DFT results

Task: estimate the RPBE//r2SCAN+rVV10 result for the reaction H2O(g) → O(surface) + H2(g) on initially bare Pd(111), after adsorbing 11.4 O per nm² (0.79 nm² cell) (remark: r2SCAN+rVV10 missed its lab check; a rebuilt layer, which a real surface needn't reach; its electronic state is in doubt; r2SCAN+rVV10's magnetism here may be an artefact).
Answer: average reaction energy from zero to this coverage 2.00 eV

Task: estimate the r2SCAN meta-GGA result for an In atom (bonded to 5 O at 2.09 to 2.17 Å) in amorphous In-Ga oxide (In:Ga = 2:1) (defect-free, quenched sample 5) (remark: such values missed their lab check, which had only other elements; a learned potential made the glass).
Answer: indium-115 quadrupolar coupling C_Q -149 MHz and asymmetry parameter η of the electric field gradient tensor 0.76

Q: What does DD-PBE0 on HSE06 geometries give for Al on Si's site next to interstitial F in 4H-SiC [P63mc] (4H polytype, charge -1, spin 1/2, on the hexagonal site of Si, about C1 symmetry, nucleus: Al with 1 F at 1.77 Å and 3 C at 1.94 to 1.99 Å, part of the defect, 2.44 Å from the atom with the most spin) (remark: this charge is never the stable one; the isotropic part lacks core polarization)?
A: The ²⁷Al Fermi contact coupling A_iso is -14.1 MHz and the ²⁷Al anisotropic hyperfine constant b (A∥ = a + 2b) is 6.42 MHz.

Q: What does LAK on r2SCAN geometries give for an O atom (bonded to 2 In and 1 Ga; to 1 In and 2 Ga without the defect; 1.61 Å from the defect) at an O vacancy with one H 6.8 Å away (charge +1; as H on metal; the missing O was bonded to 2 In, 1 Ga and 1 Zn; the metals nearest to the vacant site are Zn at 1.9 Å, In at 1.9 Å, Ga at 2.3 Å, In at 2.5 Å and In at 3.4 Å) in a-In–Ga–Zn–O with cation ratio In:Ga:Zn = 3:2:1 (remark: such values missed their lab check; a learned potential made the glass; includes a lasting rearrangement of the glass)?
A: The nuclear quadrupole coupling constant C_Q of ¹⁷O is 3.61 MHz.

Q: What does LAK on r2SCAN geometries give for a Zn atom (bonded to 4 O; 3.18 Å from the defect) at an O vacancy (charge +2; the missing O was bonded to 1 Ga and 3 Zn; nearest metals Zn at 2.3 Å, Zn at 2.5 Å, Zn at 2.6 Å, Ga at 2.8 Å and Zn at 3.2 Å) in a-In–Ga–Zn–O with cation ratio In:Ga:Zn = 1:3:6 (remark: such values missed their lab check; a learned potential made the glass; includes a lasting rearrangement of the glass; the sign means little, as η is near 1)?
A: The QCC C_Q for Zn-67 is 23.2 MHz.

Task: estimate the rev-vdW-DF2 result for CH3CH2OH on Rh(111) with 2.5 Me-amd nm⁻² preadsorbed (1.57 nm² cell, Me-amd: N,N'-dimethylacetamidinate) (remark: this method missed its lab check on clean surfaces).
Answer: adsorption energy E_ads (negative = bound) -0.82 eV

Task: estimate the ωB97M-V/C-PCM//B3LYP-D4 result for the splitting of the Zn(OH)(H2O)2-OZn(OH)(H2O)2 cluster at its Zn-O linkage by HF2⁻ in aqueous medium (model for IGZO, ITO and other In, Ga, Zn or Sn oxides) (plus 3 explicit H2O, etchant conc. 1 M, route beginning with attachment of the incoming group to the metal) (remark: this method missed its lab check; the metal has fewer neighbors than in many solids, so may react far more easily than its film; the metal may hold too few waters; ωB97M-V's barriers on metals are below measured ones; forms with a further bridge, which can be much lower, were left out).
Answer: activation free energy at 25 °C (largest rise from the reactants or any earlier minimum) 40.2 kJ mol⁻¹

Task: estimate the RPBE ΔSCF on r2SCAN+rVV10 geometries result for a C atom (in C3H7O; bonded to H, O and 2 C) of the adsorbed product of the step Ti(OiPr)4 → Ti(OiPr)3* + OiPr* on TiN(100) (clean surface) (adsorbed at an areal density of 0.86/nm²) (remark: not checked against measurements; not fully relaxed in its magnetic state; the product may have lower forms; the hole is probably overscreened in this small cell).
Answer: core-level C 1s binding-energy shift (relative to C bonded to H, O and 2 C in gaseous Ti(OiPr)4, after adding the adsorbate-free surface's work function) -1.62 eV

Task: estimate the r2SCAN+rVV10 result for I/Nb(110) with 13.0 I atoms nm⁻² adsorbed on the originally clean surface (cell area 0.92 nm²) (remark: a rebuilt layer, which a real surface needn't reach; from a provisional projection).
Answer: mean ICOHP per I-Nb bond, added I with 3 Nb neighbors -1.94 eV and ⟨ICOBI⟩(I–Nb), added I, CN_Nb = 3 0.37

Task: estimate the LAK on r2SCAN geometries result for an O atom (bonded to 3 In and 1 Zn; 2.76 Å from the defect) at interstitial H (charge -1; as a hydroxyl; nearest metals In at 2.6 Å, In at 2.8 Å, In at 2.8 Å, In at 2.8 Å and In at 2.8 Å) in a-In-Zn-O (cation ratio In:Zn = 5:1) (remark: such values missed their lab check; a learned potential made the glass; it may ionize in a larger cell; metals trap two of the electrons, and in HSE06 such forms are almost never as stable as charge +1; includes a lasting rearrangement of the glass).
Answer: nuclear quadrupole coupling constant C_Q of ¹⁷O -2.15 MHz

Q: What does HISS give for an O vacancy near an interface of the Al2O3/SiO2/Si(001) stack (2.6 Å into the amorphous SiO2 from interface 4, the lower (001) face of Si against SiO2, at a site bonded to 2 Si, Fermi level at the VBM of Si, against O2 molecules) (remark: one site in one model; not checked against measurements)?
A: The formation energy of the defect with charge q = 0 is 5.92 eV.

Q: What does HSE06 at r2SCAN's lattice give for a H–B defect pair (H_i–B_Be) in wurtzite beryllium monoxide (charge 0, Cs symmetry, local vibrational mode: the 3rd highest of 3, a bend or wag of H across its bond to B)?
A: The harm. freq. is 1669 cm^-1.

Task: estimate the DD-r2SCAN result for a La-on-Al substitution in α-aluminium oxide (total magnetic moment 2 μB for q = +2 and 1 μB for q = +1) (remark: such values missed their lab check).
Answer: photon energy of vertical emission on electron capture at charge +2, if radiative 6.82 eV, vertical photoionization energy for electron emission from charge state +1 10.13 eV and optical ionization energy (vertical) for hole detrapping from charge +2 3.33 eV

Q: What does RPBE//rev-vdW-DF2 give for *Hf(NH3)Cl4 → *Hf(NH3)Cl3 + *Cl on the Hf/N-terminated HfN(100) facet (remark: this method puts whole depositions too far uphill)?
A: The ΔE_rxn (species adsorbed separately) is 0.49 eV.

Q: What does r2SCAN+rVV10 give for a surface Si atom (bonded to 3 N, and to C of the adsorbate; 0.5 Å above the adsorbate-free surface's top heavy atom; one of 2 alike) beside reacted AlMe3 (split into CH3Al (on N) and 2 × CH3 (on Si)) on bare β-Si3N4(10-10) (coverage 0.76 per nm²) (remark: other products may be lower)?
A: The shortest Si–N bond length is 1.72 angstrom, the largest bond length d(Si–N) is 1.79 angstrom and the interatomic distance of the Si-C bond (substrate to adsorbate) is 1.84 angstrom.

Task: estimate the LAK on r2SCAN geometries result for the nearest metal to an H on metal at an O vacancy holding one H (charge +1) in a-In–Ga–Zn–O with cation ratio In:Ga:Zn = 3:1:2 (remark: such values missed their lab check; a learned potential made the glass; some sites include a lasting rearrangement of the glass).
Answer: ⁶⁷Zn nuclear quadrupole coupling constant C_Q (mean absolute value, 9 sites with Zn in that position) 18.8 MHz, lowest absolute value of C_Q(⁶⁷Zn) across 9 Zn-occupied sites 7.5 MHz, greatest magnitude of C_Q = e²qQ/h for ⁶⁷Zn among 9 sites where the species is Zn 34.9 MHz and standard deviation (1σ) of the magnitude of the ⁶⁷Zn quadrupolar coupling constant C_Q over 9 Zn sites 7.9 MHz

Task: estimate the DD-PBE0 on HSE06 geometries result for a S–P defect pair (S_O–P_Si) in alpha-quartz silicon(IV) oxide [P3_221] (charge 0, spin 1/2, about C1 symmetry, nucleus: O with 1 P at 1.59 Å and 1 Si at 1.63 Å, 1.59 Å from the atom with the most spin) (remark: this charge is never the stable one).
Answer: a_iso(¹⁷O) -18.0 MHz, ¹⁷O dipolar hyperfine coupling T (A∥ = a_iso + 2T) -2.25 MHz, ¹⁷O quadrupolar coupling constant CQ -7.78 MHz and site spin magnetisation (Voronoi-cell integration) 0.013 electrons

Task: estimate the optB86b-vdW on r2SCAN geometries result for a Fe-on-Rh substitution in cubic rhodium aluminide [Pm-3m] (chemical potentials bounded by the elemental phases or spontaneous vacancy formation, competing compounds not considered) (remark: not checked against measurements).
Answer: heat of solution of bulk iron at the Rh-rich limit 1.09 eV and heat of solution of bulk iron at the Al-rich limit -0.64 eV

Task: estimate the DFT (PBEsol) result for B3-type BeO with Mg at 50% cation-site occupancy (0 GPa, Be24Mg24O48 quasirandom supercell, single configuration) (remark: not checked against measurements).
Answer: energy difference from the wurtzite phase, E − E_wurtzite 69.0 meV per formula unit

Task: estimate the r2SCAN on HSE06 geometries result for a Ti–Sc defect pair (Ti_Zr–Sc_Zr) in baddeleyite (zirconium oxide) (0 charge state, S = 1/2, symmetry close to C1) (remark: a lower, rearranged state exists).
Answer: net unpaired spin on all oxygen atoms combined 1.05 electrons, net unpaired spin on all scandium atoms combined -0.01 electrons, net unpaired spin on all titanium atoms combined 0.00 electrons and net unpaired spin on all zirconium atoms combined -0.04 electrons

Task: estimate the HSE06 hybrid DFT result for a vacancy–O defect pair (V_N–O_N) in wurtzite gallium mononitride [P6_3mc] (charge +1, spin 1/2, about Cs symmetry, nucleus: Ga with 3 N at 1.94 to 1.97 Å, 3.12 Å from the atom with the most spin, mean of 2 alike) (remark: the isotropic part lacks core polarization).
Answer: isotropic hf interaction constant a of ⁶⁹Ga 627 MHz and b(⁶⁹Ga) (axial hf term, A∥ = a + 2b) 31.7 MHz

Q: What does transition-state theory on RPBE//r2SCAN+rVV10 give for the ligand transfer F* + SiI4 → I* + SiFI3, which hands I to a top Li atom (originally bonded to 5 F) on (100)-oriented LiF surface (cell area 1.18 nm²) (remark: r2SCAN+rVV10 missed its lab check on barriers)?
A: The log10 of the gas-surface reaction rate per open site in s⁻¹ at 1 Torr and 150 °C, gas phase as the initial state is -17.2, the log10 of the gas-surface reaction rate per open site in s⁻¹ at 1 Torr and 250 °C, gas phase as the initial state is -13.9 and the log10 of the gas-surface reaction rate per open site in s⁻¹ at 1 Torr and 350 °C, gas phase as the initial state is -11.6.

Q: What does RPBE on rescaled r2SCAN geometries give for mode I cleavage on (101) in tetragonal tantalum trialuminide [I4/mmm] (D0₂₂ structure, separated between atomic planes 0.87 Å apart, Al outermost on both halves) (remark: not checked against measurements; may be of another magnetic state)?
A: The relaxed work of separation W_sep in the 1×1 surface cell (both surfaces combined) is 3.94 J/m^2, the unrelaxed cleavage energy (total for both faces) is 4.01 J/m^2 and the maximum traction under rigid separation (estimated at the r2SCAN peak-traction opening) is 24.1 GPa.

Q: What does HSE06 on r2SCAN geometries give for a Ga atom (bonded to 4 O; 1.62 Å from the defect) at an O vacancy with one H 3.2 Å away (charge -1; as H on metal; the missing O was bonded to 3 Ga; the metals nearest to the vacant site are Ga at 1.6 Å, In at 1.8 Å, Ga at 2.1 Å, Ga at 3.1 Å and Ga at 3.4 Å) in a-In-Ga-O (cation ratio In:Ga = 1:5) (remark: such values missed their lab check; a learned potential made the glass; metals trap two of the electrons, and in HSE06 such forms are almost never as stable as charge +1)?
A: The quadrupole interaction constant C_Q of the ⁷¹Ga nucleus is -21.8 MHz.